formula, symmetry, functional, DOS within ~0.2 eV of E_F [states/eV per atom], spin polarization P close to the Fermi level [%], maximum local spin moment [Bohr magnetons]
Fe7Si, "I4/mmm, tetragonal", r2SCAN, 0.555, -35.72, 2.725